| crystal | symmetry | method | result |
|---|---|---|---|
| monoclinic Li₄RaB₂N₄ | C2/c | DFT (r2SCAN) | closest B–N contact distance 1.33 Å; closest Li–N contact distance 2.01 Å; closest Ra–N contact distance 2.97 Å |
| orthorhombic BaCoAs₂ | Fmm2 | DFT (r2SCAN) | closest Co–As contact distance 2.35 Å; shortest As–As distance 2.47 Å; closest Ba–As contact distance 3.32 Å |
| hexagonal SrRh₂Sn | P6₃/mmc | DFT (r2SCAN) | closest Rh–Sn contact distance 2.65 Å; closest Sr–Rh contact distance 3.12 Å |
| cubic FeRuIrSi | F4̄3m | DFT (r2SCAN) | closest Fe–Ir contact distance 2.56 Å; closest Fe–Ru contact distance 2.56 Å; closest Ru–Si contact distance 2.56 Å |
| triclinic CuTi₅S₁₀ | P1̄ | DFT (r2SCAN) | closest Ti–S contact distance 2.38 Å; closest Cu–S contact distance 2.46 Å |
| Sr2AgAu3As4 | P-4m2 | DFT (r2SCAN) | closest Au–As contact distance 2.52 Å; closest Ag–As contact distance 2.71 Å; closest Sr–As contact distance 3.42 Å |
| orthorhombic Ba₂Ir₂Zn | Immm | DFT (r2SCAN) | shortest Ir–Ir distance 2.58 Å; closest Ir–Zn contact distance 2.64 Å; closest Ba–Ir contact distance 3.28 Å |
| monoclinic Ca₈RhSn₂ | C2/m | DFT (r2SCAN) | closest Ca–Rh contact distance 2.91 Å; closest Ca–Sn contact distance 3.22 Å |
| monoclinic C₁₂H₁₄CaN₂O₈ | C2/m | r2SCAN+rVV10 | closest O–H contact distance 0.97 Å; closest N–H contact distance 1.02 Å; closest C–H contact distance 1.08 Å; closest C–O contact distance 1.25 Å; shortest C–C distance 1.39 Å; closest Ca–O contact distance 2.36 Å |
| tetragonal La₅Ir₂Sb | I4/mcm | DFT (r2SCAN) | closest La–Ir contact distance 2.96 Å; closest La–Sb contact distance 3.48 Å |
| orthorhombic Mg₂CuZn | Cmcm | DFT (r2SCAN) | closest Cu–Zn contact distance 2.45 Å; closest Mg–Zn contact distance 2.71 Å |
| monoclinic Sr₃CePu₂N₆ | C2/m | DFT (r2SCAN) | closest Pu–N contact distance 2.39 Å; closest Ce–N contact distance 2.42 Å; closest Sr–N contact distance 2.68 Å |
| monoclinic Sr₃PdCu | P2₁/m | DFT (r2SCAN) | closest Pd–Cu contact distance 2.58 Å; closest Sr–Pd contact distance 3.07 Å; closest Sr–Cu contact distance 3.13 Å |
| triclinic C₁₄H₁₂ClNO₃S | P1̄ | r2SCAN+rVV10 | closest H–N contact distance 1.02 Å; closest C–H contact distance 1.08 Å; closest C–O contact distance 1.22 Å; shortest C–C distance 1.38 Å; closest O–S contact distance 1.43 Å; closest C–Cl contact distance 1.73 Å |
| monoclinic Cs₂NdInCl₆ | P2₁/c | r2SCAN+rVV10 | closest Nd–Cl contact distance 2.73 Å; closest In–Cl contact distance 3.07 Å; closest Cs–Cl contact distance 3.45 Å |
| rhombohedral Ca₃Ta₃WN₈ | R3̄m | DFT (r2SCAN) | closest W–N contact distance 2.10 Å; closest Ta–N contact distance 2.13 Å; closest Ca–N contact distance 2.40 Å |
| hexagonal K₃Mo₂O₆F₃ | P6₃/mmc | DFT (r2SCAN) | closest Mo–O contact distance 1.73 Å; closest Mo–F contact distance 2.18 Å; closest K–O contact distance 2.78 Å |
| C8H14Br2N2O2 | P21/c | r2SCAN+rVV10 | closest H–N contact distance 1.02 Å; closest C–H contact distance 1.09 Å; closest C–O contact distance 1.24 Å; closest C–Br contact distance 1.96 Å |
| tetragonal Y₂InAlC | P4/mmm | DFT (r2SCAN) | closest Al–C contact distance 1.98 Å; closest Y–C contact distance 2.53 Å; closest Y–In contact distance 3.21 Å |
| tetragonal Sr₃Ag₂Fe₂O₅Se₂ | I4/mmm | DFT (r2SCAN) | closest Fe–O contact distance 1.86 Å; closest Sr–O contact distance 2.54 Å; closest Ag–Se contact distance 2.77 Å |
| rhombohedral CaHfBi₂ | R3̄m | r2SCAN+rVV10 | closest Hf–Bi contact distance 2.99 Å; closest Ca–Bi contact distance 3.19 Å |
| TaNbWMo | F-43m | DFT (r2SCAN) | closest Nb–W contact distance 2.79 Å; closest Ta–Mo contact distance 2.79 Å |
| Ba3LaAl2O8 | P2/c | DFT (r2SCAN) | closest Al–O contact distance 1.76 Å; closest La–O contact distance 2.36 Å; closest Ba–O contact distance 2.53 Å |
| orthorhombic CeYGa₃ | Cmcm | DFT (r2SCAN) | shortest Ga–Ga distance 2.43 Å; closest Y–Ga contact distance 3.04 Å; closest Ce–Ga contact distance 3.25 Å |
| Ca(BH4)2 | P42/m | DFT (r2SCAN) | closest B–H contact distance 1.21 Å; closest Ca–H contact distance 2.28 Å |
| trigonal Na₃LuBr₆ | P3̄1c | r2SCAN+rVV10 | closest Lu–Br contact distance 2.74 Å; closest Na–Br contact distance 2.88 Å |
| orthorhombic SrAg₆Au₆ | Immm | DFT (r2SCAN) | shortest Au–Au distance 2.76 Å; shortest Ag–Ag distance 2.77 Å; closest Ag–Au contact distance 2.78 Å; closest Sr–Ag contact distance 3.39 Å |
| monoclinic SnWF₅ | C2/c | r2SCAN+U | closest W–F contact distance 2.07 Å; closest Sn–F contact distance 2.16 Å |
| Hf2Pt2InBi | I-42d | DFT (r2SCAN) | closest Hf–Pt contact distance 2.72 Å; closest Pt–In contact distance 2.76 Å; closest Pt–Bi contact distance 2.79 Å |
| tetragonal La₂NiPt₃Zn₄ | P4̄m2 | DFT (r2SCAN) | closest Ni–Zn contact distance 2.47 Å; closest Pt–Zn contact distance 2.47 Å; closest La–Pt contact distance 3.20 Å |
| BaCeCuTe3 | Cmcm | r2SCAN+rVV10 | closest Cu–Te contact distance 2.64 Å; closest Ce–Te contact distance 3.11 Å; closest Ba–Te contact distance 3.47 Å |
| Ag12Au3Ga | P4/mmm | DFT (r2SCAN) | shortest Ag–Ag distance 2.87 Å; closest Ag–Ga contact distance 2.87 Å; closest Ag–Au contact distance 2.90 Å |